Simulation summary

| formula | case | method | remark | Gibbs energy rise at 25 °C (between the two points that set ωB97M-V's barrier) [kJ/mol] |
|---|---|---|---|---|
| aqueous cleavage of the Si-O bond of SiF2-O in the ring SiF2O(SiH2O)3 (a cluster model of SiO2) by acid hydrolysis with H3O⁺ | explicit solvation by 3 further H2O, 1 mol dm⁻³ etchant, by an associative mechanism | B3LYP-D4/C-PCM | this method missed its lab check; probably too high, as the hydronium must stay beside the bond | 81.1 |